* TiPtGa (P6<sub>3</sub>/mmc, #194): r²SCAN max. atomic moment 0.44 μ_B, saturation magnetization 0.00 T, spin polarization ratio at the Fermi energy (absolute value) 0.0 %, energy change from FM to the most stable non-FM ordering -3 meV per magnetic atom
* ZrReSi (I4/mmm, #139): PBE atomic volume 17.2 A^3/atom